{"compound": "clathrate-II CsNa2Ge17", "method": "r2SCAN meta-GGA", "plasma frequency [eV]": 2.46, "rms Fermi velocity [×10⁵ m/s]": 4.59, "resistivity times mean free path [×10⁻¹⁶ Ω m²]": 39.8}
{"compound": "NaAuIn2", "space_group": "Cmcm", "method": "r2SCAN meta-GGA", "permittivity at 633 nm (ε1)": -8.9, "permittivity at 633 nm (ε2)": 20}
{"compound": "Cs6CdF8", "space_group": "R-3", "method": "r2SCAN with spin–orbit coupling", "valence spin splitting [meV]": 0.00, "valence spin splitting coefficient α [eV Å]": 0.00, "conduction spin splitting [meV]": 0.00, "conduction spin splitting coefficient α [eV Å]": 0.00}
{"compound": "Mg-Zr-Au compound Mg2ZrAu3", "space_group": "P4/mmm", "method": "r2SCAN meta-GGA", "mean Bader basin volume (Mg) [Å³]": 5.7, "mean Bader basin volume (Zr) [Å³]": 14.6, "mean Bader basin volume (Au) [Å³]": 27.9}
{"compound": "yttrium zirconium telluride (YZrTe4)", "space_group": "P2/m", "method": "r2SCAN+rVV10", "bulk modulus [GPa]": 28}
{"compound": "Chevrel phase NpMo6Se8", "space_group": "R-3", "method": "r2SCAN meta-GGA", "band centre from the Fermi level (filled shells, Se 4p) [eV]": -3.56}
{"compound": "PrO (praseodymium(II) oxide)", "space_group": "Fm-3m", "method": "r2SCAN meta-GGA", "states at the Fermi level per eV per atom of its element (Pr 5d)": 0.68, "states at the Fermi level per eV per atom of its element (O 2p)": 0.084}
{"compound": "cubic perovskite strontium zirconium trioxide", "method": "r2SCAN meta-GGA", "mean Bader charge (Sr) [e]": 1.65, "mean Bader charge (Zr) [e]": 2.65, "mean Bader charge (O) [e]": -1.43}